Simulation summary

C6H8Cl2N2Ni (space group P2/c); r²SCAN+rVV10; shortest Cl–neighbor distance in the first coordination shell 2.184 Å; distance from chlorine to the furthest atom in its first coordination sphere 2.377 Å
Al2SSe2 (space group I41md), at 4 GPa; DFT (PBEsol); hole conductivity effective mass (directional harmonic mean) 0.396 m₀